First-principles data

CsSrBr3 (cesium strontium bromide) (P4/mbm); optB86b-vdW; ρ 3.82 g/cm3; energy relative to the most stable decomposition products 12 meV atom⁻¹